First-principles data

Calculations on Sc2Te3 (space group P21/m) with HSE06 + SOC yield a thermopower S (undoped, T = 300 K) of 256 μV/K, a thermopower S (undoped, T = 600 K) of 122 μV/K and a thermopower S (undoped, T = 900 K) of 87 μV/K.
With r2SCAN + SOC, we obtain for Ba3SrBi2O9 (space group P-3m1) (remark: The undoped crystal's own electrons and holes change the coefficient by 10 μV/K or more up to 10¹⁸ per cm³ at 600 K and up to 10²⁰ at 900 K, and the second set's often at heavier doping and lower temperature too. Those values, of which some even have their sign reversed, hang on the gap, and on giving electrons and holes the same relaxation time. r2SCAN usually makes a gap too narrow) a thermopower S (undoped, T = 600 K) of -426 μV/K and a thermopower S (undoped, T = 900 K) of -287 μV/K.